DFT results

According to HSE06+BSE, MgHfN2 (P3m1) (-1% biaxial strain in the (11-20) plane) has a binding energy of the lowest Q = 0 exciton of 0.456 eV, a lowest optically allowed excitonic transition energy of 3.915 eV and a RI at 589 nm (incl. excitons) of 2.736.
According to SevenNet-l3i5 (machine-learned potential), Ni9AuBi2 (P4/mmm) (remark: without LO-TO splitting) has a top zone-centre optical mode of 223 cm⁻¹.
At the hybrid DFT (HSE06) level, TaRuGe (P-6m2) shows a volume per atom of 15.1 A^3/atom.
According to WC, cubic CaSiO3 perovskite (-2.25% biaxial strain in the (001) plane, other dimensions held) has an effective mass of electrons of 0.54 mₑ.